[r2SCAN+D4] trigonal PrIrI [P-3m1, No. 164]: formation energy = -1.20 eV per atom
[r2SCAN+rVV10] orthorhombic K2MnF8 [Pnma, No. 62]: bulk modulus = 33 GPa
[r2SCAN] cubic sodium wolframate [Fd-3m, No. 227], neutral W-site vacancy: change of the net moment by a vacancy = 2 μB
[r2SCAN] Mn3CoP4 [Pm]: largest atomic moment = 2.36 μB, magnetisation = 0.00 T, size of the spin polarisation at Fermi level = 0.00 %, lead of parallel spins over the best other order = -29 meV per magnetic atom
[r2SCAN+rVV10] trigonal ZnMnS2 [P3m1, No. 156]: bulk modulus = 71 GPa
[r2SCAN] orthorhombic Sc7In3N2 [Cmmm, No. 65]: formation energy = -1.12 eV per atom
[a photovoltaic cell's simulation (drift-diffusion, with HSE06's gap and AMSET on r2SCAN's bands)] monoclinic Be8Ge8BiAs3P12 [C2, No. 5], light: sun, lifetime: 1, gap: HSE06, bands: semilocal: cell efficiency in sunlight = 5.5 %, open-circuit voltage in sunlight = 0.34 V, short-circuit current per watt in sunlight = 258 mA/W, fill factor in sunlight = 63 %
[the study of adsorption in HSE06 (starting from r2SCAN's structures)] monoclinic Sr2Bi2O2S3 [C2/m, No. 12], (20-1) surface plane: adsorption energy of H by HSE06 = 1.01 eV